First-principles data

r2SCAN+rVV10 gives Au2SiTe3 in Imm2 a shear modulus of 17.5 GPa, a modulus of elasticity of 48.0 GPa, a negative ratio of transverse to axial strain of 0.37, a theoretical density of 7.65 g/cm3, a B of 60.0 GPa and a universal anisotropy of 1.1.
r2SCAN gives Y3IrAl3SnSi in P-6 a shear modulus of 69.5 GPa, a modulus of elasticity of 168 GPa, a negative ratio of transverse to axial strain of 0.21, a theoretical density of 6.18 g/cm3, a B of 96.0 GPa and a universal anisotropy of 0.38.
r2SCAN predicts that La8NiAu2 in C2/m has a shear modulus of 14.0 GPa, a modulus of elasticity of 37.3 GPa, a negative ratio of transverse to axial strain of 0.33, a theoretical density of 7.86 g/cm3, a B of 37.3 GPa and a universal anisotropy of 1.3.
r2SCAN gives Sc2HfCu3 in Cmmm a shear modulus of 44.1 GPa, a modulus of elasticity of 116 GPa, a negative ratio of transverse to axial strain of 0.32, a theoretical density of 7.52 g/cm3, a B of 108 GPa and a universal anisotropy of 0.37.
r2SCAN+U gives MgTi23O40 in Cm a shear modulus of 68.8 GPa, a modulus of elasticity of 183 GPa, a negative ratio of transverse to axial strain of 0.33, a theoretical density of 3.87 g/cm3, a B of 178 GPa and a universal anisotropy of 0.48.
r2SCAN gives Mg4Rh7As6 in Im-3m a shear modulus of 70.1 GPa, a modulus of elasticity of 182 GPa, a negative ratio of transverse to axial strain of 0.30, a theoretical density of 7.96 g/cm3, a B of 149 GPa and a universal anisotropy of 0.00.
r2SCAN predicts that FeCo5Al6 in Cmmm has a shear modulus of 146 GPa, a modulus of elasticity of 352 GPa, a negative ratio of transverse to axial strain of 0.20, a theoretical density of 6.29 g/cm3, a B of 197 GPa and a universal anisotropy of 0.10.
r2SCAN gives Mg2ZrRh in P4mm a shear modulus of 30.0 GPa, a modulus of elasticity of 78.5 GPa, a negative ratio of transverse to axial strain of 0.31, a theoretical density of 5.16 g/cm3, a B of 66.9 GPa and a universal anisotropy of 4.6.
r2SCAN+rVV10 predicts that VSbO2F6 in P-1 has a shear modulus of 14.7 GPa, a modulus of elasticity of 34.1 GPa, a negative ratio of transverse to axial strain of 0.16, a theoretical density of 4.13 g/cm3, a B of 15.9 GPa and a universal anisotropy of 1.0.
r2SCAN predicts that YRh2Si2 in P4/nmm has a shear modulus of 59.3 GPa, a modulus of elasticity of 159 GPa, a negative ratio of transverse to axial strain of 0.34, a theoretical density of 7.11 g/cm3, a B of 168 GPa and a universal anisotropy of 0.02.
r2SCAN+rVV10 gives ZrSe5 in Cmcm a shear modulus of 14.0 GPa, a modulus of elasticity of 36.3 GPa, a negative ratio of transverse to axial strain of 0.30, a theoretical density of 5.11 g/cm3, a B of 25.0 GPa and a universal anisotropy of 13.
r2SCAN+rVV10 predicts that Ag2BeSnSe4 in I-42m has a shear modulus of 17.2 GPa, a modulus of elasticity of 47.1 GPa, a negative ratio of transverse to axial strain of 0.37, a theoretical density of 5.68 g/cm3, a B of 59.0 GPa and a universal anisotropy of 1.1.